When orthorhombic CaYCrO₄ in Aem2, #39 is calculated with r2SCAN+U, the density is 4.84 g/cc and the energy relative to competing phases is 47 meV per atom. We ran HSE06 on monoclinic B₂O₂NH in Cc, #9 and found that its calculated minimum direct band gap is 6.78 eV, its density is 1.73 g/cc and its energy relative to competing phases is 44 meV per atom. When Rb3IO5 in Cmcm is calculated with r2SCAN, the O₂ release energy is 1.64 eV per molecule and the mass loss as O₂ in the first decomposition step is 6.9 %. We ran r2SCAN on U2VO7(PO4) in I-4m2 and found that its magnetic moment is 0.00 μB per atom.